Calculated properties

[r2SCAN molecular dynamics] fluorinated monoclinic HfO2(-111), with 18.3 F per nm², after adding 3.1 HF per nm², one impact of a neutral 25 eV Ar atom, incident along the normal, on a line that passes 1.60 Å from F 2.5 Å below the top and 0.76 Å from F 3.6 Å below the top, slab at 0 K, at the moment of the greatest force on the projectile (remark: one trajectory, not a mean): force on the incident particle = 22.8 eV/Å, projectile–nearest F distance = 1.63 Å, projectile depth coordinate measured from the host's highest atom (positive into the solid) = 2.41 Å
[r2SCAN molecular dynamics] α-quartz SiO2(0001) with 9.7 geminal silanols per nm², after 9.7 exchanges per nm² of OH for F, one impact of a neutral 25 eV Ar atom, incident along the normal, aimed at a point 0.1 Å from the highest Si atom, on a line that passes 0.91 Å from F 1.3 Å above the top and 0.10 Å from Si at the top, slab at 0 K, at the moment of the greatest force on the projectile (remark: one trajectory, not a mean): force on the incident particle = 22.3 eV/Å, projectile–nearest F distance = 1.67 Å, projectile depth coordinate measured from the host's highest atom (positive into the solid) = -2.42 Å
[r2SCAN molecular dynamics] monolayer of WS2, one impact of a neutral 15 eV Ar atom, incident along the normal, aimed at a point 0.1 Å from the middle of the widest gap between the top atoms, on a line that passes 1.73 Å from S at the top and 1.87 Å from S at the top, slab at 0 K, at the moment of the greatest force on the projectile (remark: one trajectory, not a mean): force on the incident particle = 12.5 eV/Å, projectile–nearest S distance = 2.12 Å, projectile depth coordinate measured from the host's highest atom (positive into the solid) = -0.85 Å, projectile kinetic energy = 4.85 eV
[r2SCAN molecular dynamics] F-terminated Si(100)-(2×1) (one F per dimer atom), one impact of a neutral 25 eV Ne atom, incident along the normal, aimed at a point 0.1 Å from the highest Si atom, on a line that passes 0.59 Å from F 1.5 Å above the top and 0.10 Å from Si at the top, slab at 0 K, at the moment of the greatest force on the projectile (remark: one trajectory, not a mean): force on the incident particle = 43.3 eV/Å, projectile–nearest F distance = 1.31 Å, projectile depth coordinate measured from the host's highest atom (positive into the solid) = -2.45 Å, projectile kinetic energy = 9.32 eV
[r2SCAN molecular dynamics] W(110) without adsorbates, one impact of a neutral 50 eV Ar atom, incident at 30° from the normal, on a line that passes 0.55 Å from W at the top and 0.63 Å from W 2.1 Å below the top, slab at 0 K, at the moment of the greatest force on the projectile (remark: one trajectory, not a mean): force on the incident particle = 128.3 eV/Å, projectile–nearest W distance = 1.38 Å, projectile depth coordinate measured from the host's highest atom (positive into the solid) = -1.23 Å, projectile kinetic energy = 11.46 eV
[r2SCAN molecular dynamics] bare MgO(100), one impact of a neutral 35 eV Ar atom, incident along the normal, aimed at a point 0.1 Å from the middle of the widest gap between the top atoms, on a line that passes 1.40 Å from O at the top and 1.45 Å from Mg at the top, slab at 0 K, at the moment of the greatest force on the projectile (remark: one trajectory, not a mean): force on the incident particle = 26.7 eV/Å, projectile–nearest Mg distance = 1.75 Å, projectile depth coordinate measured from the host's highest atom (positive into the solid) = -0.80 Å
[r2SCAN molecular dynamics] bare Mo(110), one impact of a neutral 75 eV Ar atom, incident along the normal, on a line that passes 0.87 Å from Mo at the top and 0.84 Å from Mo 2.1 Å below the top, slab at 0 K, at the moment of the greatest force on the projectile (remark: one trajectory, not a mean): force on the incident particle = 116.3 eV/Å, projectile–nearest Mo distance = 1.36 Å, projectile depth coordinate measured from the host's highest atom (positive into the solid) = -0.90 Å, projectile kinetic energy = 36.67 eV
[r2SCAN molecular dynamics] clean (100) surface of Si₀.₅Ge₀.₅ with a p(2×2) arrangement of buckled dimers, one impact of a neutral 50 eV Ar atom, incident along the normal, aimed at a point 0.1 Å from the highest Si atom, on a line that passes 0.10 Å from Si 0.9 Å below the top and 1.97 Å from Ge 3.1 Å below the top, slab at 0 K, at the moment of the greatest force on the projectile (remark: one trajectory, not a mean): force on the incident particle = 88.6 eV/Å, projectile–nearest Si distance = 1.33 Å, projectile kinetic energy = 15.08 eV
[r2SCAN molecular dynamics] 4H-SiC(0001) with one H on each top Si atom, one impact of a neutral 25 eV Ar atom, incident along the normal, aimed at a point 0.1 Å from the highest Si atom, on a line that passes 0.10 Å from H 1.5 Å above the top and 0.10 Å from Si at the top, slab at 0 K, at the moment of the greatest force on the projectile (remark: one trajectory, not a mean): force on the incident particle = 18.5 eV/Å, projectile–nearest H distance = 1.28 Å, projectile depth coordinate measured from the host's highest atom (positive into the solid) = -2.24 Å, projectile kinetic energy = 14.71 eV